Calculated properties

scalar-relativistic CCSD(T) run on an isolated pair of neutral H and W atoms, lowest electronic state found, spin-unrestricted (remark: unlike r2SCAN's) finished: number of excess majority-spin electrons at a distance of 0.5 Å = 3, number of excess majority-spin electrons at a distance of 0.6 Å = 3, number of excess majority-spin electrons at a distance of 0.7 Å = 3, number of excess majority-spin electrons at a distance of 0.8 Å = 3, number of excess majority-spin electrons at a distance of 0.9 Å = 3, number of excess majority-spin electrons at a distance of 1 Å = 3
ωB97M-V/SMD//B3LYP-D4 run on aqueous cleavage of the Si-O bond of SiF3-OAs(OH)2 (a cluster model of arsenic-doped oxide) by F⁻, associative pathway, 3 additional explicit waters, etchant concentration 1 mol/L (remark: this method missed its lab check) finished: ΔG‡(25 °C, largest rise from reactants or any earlier minimum) = 39.9 kJ/mol, decadic logarithm of the Eyring–Polanyi rate per bond in s⁻¹ at 25 °C with etchant at 1 mol dm⁻³ = 5.8
r2SCAN on r2SCAN+rVV10 geometries run on slab model of the tetragonal HfO2 (101) surface (P42/nmc, free-standing, 6 cation layers), indexed on a 3.6 × 3.6 × 5.2 Å cell, bare, doped with 1 Nb for Hf and 1 N for O per 45 Å² cell, dopants in the outermost cation layer (remark: the same calculation in r2SCAN+rVV10 missed its lab check; the doped film is only metastable; the doped film is only metastable with the dopants in the middle) finished: segregation energy from the film's middle (negative if favorable) = -0.325 eV per Nb
r2SCAN meta-GGA run on substitutional Cl on the Ir site at the Σ3 (111)[1-10] symmetric tilt grain boundary of CsCl-type IrAl, most open Ir substitutional site, solute coverage 1/0.62 nm⁻² (remark: not checked against measurements; the solute relaxes over 1 Å off that site) finished: E_seg vs. substitutional solute in bulk IrAl (E_seg < 0: segregation favored) = -2.96 eV
scalar-relativistic ωB97M-V run on single gas-phase pair of neutral Nb and Rh atoms, b = 0 trajectory on the lowest electronic state found, as a function of relative translational energy (remark: not checked against measurements) finished: distance of closest approach at 1 eV = 1.658 Å, distance of closest approach at 3 eV = 1.609 Å, distance of closest approach at 10 eV = 1.496 Å, distance of closest approach at 30 eV = 1.335 Å, distance of closest approach at 100 eV = 1.116 Å, distance of closest approach at 300 eV = 0.905 Å
ωB97M-V//ωB97X-D3(BJ) run on gaseous RuFCl, name: chlorofluororuthenium finished: energy of the optimised cation relative to the vertically ionised molecule = -0.34 eV, change in anion energy upon geometry optimization from the neutral structure = -0.10 eV
r2SCAN+rVV10 run on β-Si3N4(0001) with 6.0 NH2 and 6.0 NH per nm², etch step (*N)2SiF2 + COF2(g) → (*N)SiF3 + *N(COF) (COF2 breaking the Si-N back bond; once the site has reacted with 1 HF; the site also has a dative bond to *NH2), 1.50 nm² cell finished: ZPE correction to the activation energy from the adsorbed state = -0.04 eV, zero-point correction to the barrier measured from the separated reactants = -0.01 eV, change in zero-point energy upon adsorption, before reaction = 0.03 eV, change in zero-point energy from the separated reactants to the product = 0.05 eV
a collision-limit estimate on ωB97M-V//PBE0-D3(BJ) run on gas-phase reaction SbH2(NEtMe) → SbH2 + NEtMe (remark: not checked against measurements) finished: upper limit of log10 k∞ (k∞ in s⁻¹) at 200 °C = -2.9, upper limit of log10 k∞ (k∞ in s⁻¹) at 300 °C = 0.8, upper limit of log10 k∞ (k∞ in s⁻¹) at 400 °C = 3.5
RPBE + transition-state theory with r2SCAN vibrations run on rhodium monosilicide in Pnma, 0.2 at.% Si-rich (remark: the same calculation in r2SCAN missed its lab check on diffusion in compounds; a lower path may exist) finished: local Arrhenius slope at 300 °C, as an activation energy, of the net-transport (not tracer) diffusivity of Si in the a direction = 2.73 eV, log10 of the mass-transport (non-tracer) diffusion coefficient of Si along the a axis in cm²/s at 100 °C = -39.1, log10 of the mass-transport (non-tracer) diffusion coefficient of Si along the a axis in cm²/s at 300 °C = -26.2, log10 of the mass-transport (non-tracer) diffusion coefficient of Si along the a axis in cm²/s at 400 °C = -22.6
scalar-relativistic MP2 run on single gas-phase pair of neutral Mn and Co atoms, lowest potential curve found, separated-atom asymptote set to zero (remark: not checked against measurements) finished: interaction potential at an internuclear distance of 0.25 Å = 7366.6 eV, interaction potential at an internuclear distance of 0.3 Å = 4736.9 eV, interaction potential at an internuclear distance of 0.35 Å = 3217.2 eV, interaction potential at an internuclear distance of 0.4 Å = 2283.9 eV, interaction potential at an internuclear distance of 0.45 Å = 1599.4 eV, interaction potential at an internuclear distance of 0.5 Å = 1111.4 eV
LAK + Landauer transport run on P at the Σ11 (113)[1-10] symmetric tilt grain boundary in fcc Cu, substituted for Cu, areal solute concentration 4.72 atoms/nm² (remark: the same calculation in r2SCAN missed its lab check on pure metals' clean boundaries; may not be converged) finished: change in specific resistance relative to the clean grain boundary = 0.428 fΩ m², specific resistance = 0.495 fΩ m², 1 − T̄ (T̄ = mean electron transmission probability) = 35.9 %, area-normalised Landauer conductance, G/A = 0.7252 ×10¹⁵ S/m²
r2SCAN meta-GGA run on amorphous In-Ga-Zn oxide (In:Ga:Zn = 3:1:1), In atom (neighbours O at 2.14, 2.18, 2.24, 2.27 and 2.36 Å; H at 1.80 Å; nearest metal Ga at 3.04 Å; 1.8 Å from the defect) at an O vacancy holding one H (charge -1; as H on metal; the missing O was bonded to 3 In; nearest metals In at 1.8 Å, In at 1.9 Å, In at 2.1 Å, Ga at 3.5 Å and In at 3.7 Å) (remark: not checked against measurements; a learned potential made the glass; it may ionize in a larger cell; metals trap two of the electrons, and in HSE06 such forms are almost never as stable as charge +1; without the cell's charged background, about 0.2 eV higher per unit of positive charge; with the core hole its sign may differ) finished: initial-state In 1s core-level shift (CLS) from the mean In binding energy in the defect-free film = 0.24 eV, In 1s binding energy shift without final-state effects, relative to the same atom in the absence of the defect = 0.16 eV
scalar-relativistic ωB97M-V run on an isolated pair of neutral Cu and Tc atoms, lowest electronic state found, relative to the separate atoms (remark: not checked against measurements) finished: interaction potential at an internuclear distance of 0.7 Å = 562.4 eV, interaction potential at an internuclear distance of 0.8 Å = 322.8 eV, interaction potential at an internuclear distance of 0.9 Å = 193.8 eV, interaction potential at an internuclear distance of 1 Å = 119.3 eV, interaction potential at an internuclear distance of 1.1 Å = 74.26 eV, interaction potential at an internuclear distance of 1.2 Å = 46.46 eV
r2SCAN+rVV10 run on amorphous SiOCN containing 11 atomic percent hydrogen (modeled as Si40O40N18C10H14), reaction Si-N + H2 → Si-H + H-N of one molecule with one Si-N bond, at one 1.75 Å Si–N bond selected for a low-energy product, attacked Si coordinated by 2 O and 2 N, leaving N by 3 Si at 125° and 126° to that bond (remark: this method missed its lab check on reaction energies; the glass is a bond-switching model) finished: energy of the product minus that of the free molecule plus the empty glass = -0.27 eV
r2SCAN+rVV10 run on (Sr, Ge)-codoped w-GaN with Sr on 16.7% and Ge on 16.7% of cation sites, no applied stress, one SQS realization with cell contents Ga32Sr8Ge8N48, uniformly poled (one domain) (remark: not checked against measurements; linear only in small strains) finished: e31 = -0.58 C m⁻², e15 = -0.32 C m⁻², e31,f = -0.29 C m⁻²
HSE06 hybrid DFT run on a Si dangling bond (backed by two Si and one O) with added H near the interface of La-doped HfO2/SiO2 on Si(001), 0.4 Å into the Si from interface 4, the lower (001) face of Si against SiO2 (remark: one site in one model; shallow levels aren't counted; a lower structure may be missing) finished: single stable charge state over the full range of E_F in the Si gap = 0.00 e